Calculated properties

Task: estimate the PBEsol (partly with r²SCAN force constants) + T-matrix and Boltzmann transport result for antimony at the gallium position in rhombohedral ZnInGaO4 (R3m) (ordered model, neutral, averaged over directions) (remark: the same calculation in r2SCAN missed its lab check; the real, disordered material conducts heat much less well).
Answer: phonon thermal conductivity at 300 K and a defect density of 1 × 10¹⁷ cm⁻³ 23.2 W/(m·K), lattice thermal conductivity at 300 K for a defect concentration of 1 × 10¹⁸ cm⁻³ 23.0 W/(m·K), kL (300 K, defect conc. 1e19 cm⁻³) 21.3 W/(m·K), lattice thermal conductivity at 300 K for a defect concentration of 1 × 10²⁰ cm⁻³ 15.9 W/(m·K) and phononic thermal conductivity at 300 K with 1 × 10²¹ defects per cubic centimetre 8.16 W/(m·K)

Task: estimate the HSE06-D3(BJ)//r²SCAN+rVV10 result for the etch reaction InF3(s) + TMEDA(g) → InF3(TMEDA)(g) (TMEDA = tetramethylethylenediamine) of bulk solid phase of InF3 (R-3c) (remark: only r2SCAN+rVV10 has a lab check's verdict).
Answer: ΔE_rxn per atom removed (overall reaction) 1.02 eV

Task: estimate the rev-vdW-DF2 result for an ordered monolayer of the phosphonic acid C12H11O3P (R-PO(OH)2 → RPO3H* + ½ H2, R = biphenyl-4-yl) on bare Mo(110) (3.58 molecules per nm², 1 per cell).
Answer: mean number of adsorbate–substrate bonds 3 per molecule and mean O_ads–Mo_surf bond length 2.27 Å

Task: estimate the r2SCAN result for Au at the Σ9 symmetric tilt grain boundary with [1-10] tilt axis and (221) habit plane in fcc Cu (substituting for Cu 1.6 Å from the boundary plane, one solute atom per 0.77 nm²) (remark: this method missed its lab check).
Answer: solute segregation energy, referenced to a substitutional site in bulk Cu (negative values favour segregation) -0.23 eV

Q: What does r²SCAN with semicore states give for the 72 In atoms in In2O3 (amorphous) (defect-free, quenched sample 1) (remark: such values missed their lab check, which had only other elements; a learned potential made the glass)?
A: The ¹¹⁵In C_Q magnitude averaged over all sites is 214 MHz, the mean absolute ¹¹⁵In C_Q of the 35 InO5 sites is 234 MHz and the mean absolute ¹¹⁵In C_Q of the 35 InO6 sites is 195 MHz.

Q: What does r2SCAN give for a fluorine interstitial defect in rutile SnO2 (P42/mnm) (in the lowest form on its migration path) (remark: not checked against measurements)?
A: The lowest of the three principal elastic dipole components, charge -1, Fermi level pinned to the VBM (positive = lattice dilation) is 1.2 eV, the middle principal elastic dipole moment at charge -1, Fermi level at VBM (sign convention: positive expands the crystal) is 2.7 eV and the most positive principal value of the elastic dipole tensor for charge state -1, Fermi level pinned at the VBM (positive for an expansive defect) is 5.0 eV.

Q: What does ωB97M-V/SMD//B3LYP-D4 give for the aqueous cleavage of the B-O bond of [B(OH)F2-OSiH3]⁻ (a cluster model of borosilicate glass) by HF with H3O⁺ (3 further explicit waters, etchant at 1 mol/L, its parts already together, dissociative path) (remark: this method missed its lab check; no saddle was found, so a constrained structure stands in for it)?
A: The Gibbs energy change from the separated reactants to transition state 2 (formation of the B–F bond accompanied by hydrogen transfer) at 25 °C is 36.5 kJ/mol.

Task: estimate the ωB97M-V//ωB97X-D3(BJ) result for the gas-phase ion-pair formation e⁻ + AlMe2(SH) → AlMe(SH)⁺ + CH3⁻ + e⁻ (remark: not checked against measurements).
Answer: thermochemical threshold at 0 K 10.11 eV

Task: estimate the DD-RSH-CAM result for lithium at the gallium position in GaN.
Answer: emission linewidth at 300 K for electron capture by the -1 charge state 0.54 eV

Q: What does r²SCAN with spin–orbit coupling give for hexagonal HfNiAl (P-62m) (r2SCAN structure)?
A: The ballistic conductance per unit area across the (0001) plane is 0.595 ×10¹⁵ S/m², the ballistic conductance per unit area across the (10-10) plane is 0.122 ×10¹⁵ S/m², the ballistic conductance per unit area across the (11-20) plane is 0.121 ×10¹⁵ S/m² and the ballistic conductance per unit area across the (10-11) plane is 0.526 ×10¹⁵ S/m².

Task: estimate the r2SCAN result for interstitial H in amorphous Ga-Zn oxide (Ga:Zn = 1:1) (162-atom sample no. 5, Fermi level at the conduction band minimum, against ½H2) (remark: a learned potential made the glass; the activation energy is too high, to judge by measurements).
Answer: sum of the lowest formation energy and the long-range migration barrier, charge +1 0.59 eV

Q: What does transition-state theory on r²SCAN+rVV10 give for the reaction Zr(NMe2)4 → C8H23N4Zr* + H* (by C-H scission; Zr(NMe2)4 = tetrakis(dimethylamido)zirconium) at a full inhibitor layer of butanethiol (bound by BuSH → C4H9* + S* + ½ H2; 2.7 per nm²) on W (110), bare (1.48 nm² cell, gas at 10 Pa) (remark: not checked against measurements; with estimated vibrations)?
A: The Arrhenius activation energy for reaction from the adsorbed state (250 °C) is 0.22 eV, the log10 of the prefactor of the reaction from the adsorbed state in s⁻¹ at 250 °C is 8.0, the log10[k(250 °C)/s⁻¹] for the adsorbed precursor state reacting is 5.9, the log10 of the reverse rate constant in s⁻¹ at 250 °C is 10.0 and the decadic logarithm of the reaction probability per incident molecule at 250 °C is -8.8.

Q: What does transition-state theory on RPBE with PBEsol's prefactor give for a Rh adatom on a pseudomorphic monolayer of Cu on Rh(111) (remark: not checked against measurements; the added element's arrangement is assumed; only a scale, as the barrier is under 3 kT)?
A: The surface-diffusion hop rate per path, lowest-barrier direction, 100 °C is 1.8e+11 s⁻¹, the surface-diffusion hop rate per path, lowest-barrier direction, 250 °C is 4e+11 s⁻¹ and the surface-diffusion hop rate per path, lowest-barrier direction, 400 °C is 6.3e+11 s⁻¹.

Q: What does r2SCAN give for wurtzite AlN containing 16.7 at.% dysprosium relative to total cations (stress-free, one quasi-random Al40Dy8N48 cell, single domain) (remark: the same calculation in r2SCAN+rVV10 missed its lab check)?
A: The piezo coefficient d33 is 8.4 pm/V, the piezo coefficient d31 is -3.6 pm/V, the piezo coefficient d15 is -3.8 pm/V and the film piezoelectric modulus d33,f under substrate clamping, along c is 5.56 pm/V.

Q: What does ωB97X-D3(BJ) give for the addition channel of the gas-phase WO2Cl2 + HCl reaction leading to WO(OH)Cl3?
A: The reaction entropy change ΔS at 298 K and a pressure of 1 bar is -136.4 J/(mol K) and the zero-point vibrational energy contribution to the heat of reaction is 12.1 kJ/mol.

Task: estimate the transition-state theory on rev-vdW-DF2//r²SCAN+rVV10 result for bis(tert-butylimido)bis(dimethylamido)molybdenum adsorbed on Cu2O(100) model of the Cu native oxide, with 5.6 bridging OH sites per nm² (1.43 nm² cell, gas at 10 Pa) (remark: not checked against measurements).
Answer: log10 of the equilibrium fractional coverage by the intact molecule at 250 °C, ignoring reactions -7.8

Q: What does B3LYP-D4/C-PCM with no outer waters give for aqueous [Fe(C6H4O2)(OH)(H2O)3] (distorted octahedral, sextet, ligand bound by 2 phenolic O; ligand, in any protonation state: catecholate)?
A: The oxygen–hydrogen bond length for the most positive hydrogen is 0.971 Å, the zero-point vibrational energy is 450.4 kJ/mol and the CN of Fe is 6.

Q: What does r²SCAN on HSE06 geometries give for fluorine at the oxygen position complexed with a hydrogen interstitial defect in α-Al2O3 (charge -1, spin 1/2, about C1 symmetry, nucleus: Al with 6 O at 1.79 to 2.00 Å, 3.22 Å from the atom with the most spin) (remark: this charge is never the stable one; the isotropic part lacks core polarization)?
A: The a_iso(²⁷Al) is 50.6 MHz and the b(²⁷Al) = (A∥ − A_iso)/2 is 2.07 MHz.

Task: estimate the r²SCAN+rVV10 result for wurtzite Al0.67Sc0.33N containing 16.7 at.% gallium relative to total cations ((0001) film at -1% biaxial strain, one quasi-random Al24Sc16Ga8N48 cell) (remark: the same calculation in HSE06 missed its lab check).
Answer: calculated band gap Eg (counting any defect levels) 3.9 eV

Q: What does scalar-relativistic ωB97M-V give for the Ge–Cs pair (neutral atoms, isolated) (lowest electronic state found, relative to the separate atoms) (remark: not checked against measurements)?
A: The pair interaction energy at an interatomic distance of 0.3 Å is 10325.9 eV, the pair interaction energy at an interatomic distance of 0.35 Å is 7000.8 eV, the pair interaction energy at an interatomic distance of 0.4 Å is 4888.6 eV, the pair interaction energy at an interatomic distance of 0.45 Å is 3437.1 eV, the pair interaction energy at an interatomic distance of 0.5 Å is 2491.3 eV and the pair interaction energy at an interatomic distance of 0.6 Å is 1411.7 eV.

Task: estimate the ωB97M-V without VV10//ωB97X-D3(BJ) result for gaseous SnHEt3 (name: triethylhydridotin) (remark: not checked against measurements).
Answer: α_iso (static, electronic) 17.4 Å^3

Q: What does rev-vdW-DF2 give for adsorbed SiH3 on a NiSi(111) surface terminated by nickel and silicon and already carrying 1.9 acetylacetonate ligands per square nanometer (1.54 nm² cell, acac: acetylacetonate)?
A: The shortest adsorbate-surface Si-Si bond length is 2.37 Å and the Si–H bond length in the adsorbate is 1.50 Å.

Q: What does DD-r²SCAN give for a hydrogen interstitial defect complexed with a hydrogen interstitial defect in baddeleyite-type HfO2 (net spin 1 μB at charge -1 and 0 μB at charge -2, in a metastable form at charge -2) (remark: one charge is never the lowest (negative U); the pair isn't bound at some charges)?
A: The (2-/-) CTL above the VBM is 4.29 eV and the (2-/-) CTL below the CBM is 2.29 eV.

Task: estimate the r2SCAN result for 1/2[110](001) slip in cubic GaSb (F-43m) (between atomic planes 1.53 Å apart).
Answer: slip vector magnitude 4.336 Å

Task: estimate the ωB97X-D3(BJ) result for gaseous GaCl(NH3)⁻ (doublet, in loosely held pieces, anion of: amminechlorogallium) (remark: the ion is at best metastable).
Answer: ZPE correction 1.005 eV, lowest harmonic wavenumber ν̃_min 71 cm^-1 and highest normal-mode frequency (harmonic) 3596 cm^-1

Q: What does LAK on r²SCAN geometries give for a Zn atom (neighbours O at 1.87, 1.91 and 1.92 Å; nearest metal Ga at 2.84 Å; 2.53 Å from the defect) at an O vacancy holding one H (charge 0; as H on metal; the missing O was bonded to 2 Ga and 1 Zn; nearest metals Zn at 1.9 Å, Ga at 2.0 Å, Ga at 2.0 Å, Zn at 2.5 Å and Ga at 3.3 Å) in amorphous Ga-Zn oxide (Ga:Zn = 1:2) (remark: not checked against measurements; a learned potential made the glass; it may ionize in a larger cell; the isotropic part lacks core polarization; this form is never the stable one in HSE06)?
A: The ⁶⁷Zn isotropic hf coupling is 41.0 MHz, the principal ⁶⁷Zn HFCC (smallest in magnitude) is 33.2 MHz, the ⁶⁷Zn hyperfine coupling Ayy (intermediate-magnitude principal value) is 34.4 MHz and the largest-magnitude ⁶⁷Zn A-tensor principal component is 55.5 MHz.

Q: What does HSE06-D3(BJ)//r²SCAN+rVV10 give for the reaction Hf* + 4 F* + 3 SiI4(g) → Hf vacancy + HfFI3(g) + 3 SiFI3(g) at a top Hf atom (originally bonded to 6 F) on amorphous-phase HfF4 (1.39 nm² cell) (remark: r2SCAN+rVV10 missed its lab check on which materials etch; one site of one small amorphous model)?
A: The ΔE_rxn per atom removed (overall reaction) is 2.25 eV.

Q: What does scalar-relativistic ωB97M-V give for the Mg–Co pair (neutral atoms, isolated) (lowest electronic state found, relative to the separate atoms) (remark: not checked against measurements)?
A: The pair interaction energy at an interatomic distance of 1.6 Å is 5.080 eV, the pair interaction energy at an interatomic distance of 1.8 Å is 2.328 eV, the pair interaction energy at an interatomic distance of 2 Å is 0.899 eV and the pair interaction energy at an interatomic distance of 2.2 Å is 0.213 eV.

Q: What does PBEsol ΔSCF on r²SCAN geometries give for tantalum at the molybdenum position in molybdenite (MoS2) (P63/mmc) (2H polytype, at the measured lattice, charge -1, atom: Mo with 6 S at 2.40 to 2.41 Å, 3.2 Å from the defect) (remark: such values missed their lab check, which had only other elements)?
A: The Mo 3d BE shift vs. pristine crystal is -0.48 eV.

Task: estimate the r²SCAN + Boltzmann transport with a constant mean free path result for orthorhombic YAuAl (Pnma) (r2SCAN structure, axes b < a < c) (remark: this method missed its lab check; a component's sign depends on the scattering that is assumed; so anisotropic that a polycrystal's value can lie far from the mean).
Answer: low-field Hall coefficient R0 for H ∥ a at T = 295 K 4.48 ×10⁻¹⁰ m³/C, ordinary Hall coefficient R0 at 295 K in a weak field parallel to b (negative for electron-like carriers) -2.83 ×10⁻¹⁰ m³/C, normal Hall coefficient at 295 K in a weak magnetic field parallel to c (negative for n-type conduction) 2.43 ×10⁻¹⁰ m³/C and direction-averaged ordinary low-field Hall coefficient RH at 295 K (negative for electrons) 1.36 ×10⁻¹⁰ m³/C

Task: estimate the TASK on r²SCAN geometries result for heavily doped Ge (Fd-3m) with C substituting for 0.463% of the host atoms (2.0×10²⁰ cm⁻³) (periodic array of neutral dopants, at the undoped r2SCAN lattice, no spin-orbit coupling, conduction band edge taken at L) (remark: not checked against measurements).
Answer: CB velocity ratio (doped/undoped, corrected for zone folding, at the EF expected for 1 e⁻ per dopant) 0.96, spectral weight of the unfolded conduction band at the level corresponding to one electron per dopant 85 %, fraction of conduction-band weight on carbon at the level one electron per dopant would fill to 2.1 % and wavefunction weight of the undoped conduction band on the replaced atom, at the nominal Fermi level for one electron per impurity atom 0.5 %

Q: What does rev-vdW-DF2//r²SCAN+rVV10 give for the etch step HCl(g) → Cl (on 1 Ir) + H (on 1 Ir) (HCl breaking its H-Cl bond) on uncovered Ir(111) surface (1.02 nm² cell) (remark: not checked against measurements)?
A: The adsorption energy of the unreacted molecule (negative = exothermic) is -0.22 eV and the reaction energy with the separated reactants as the zero of energy is -1.00 eV.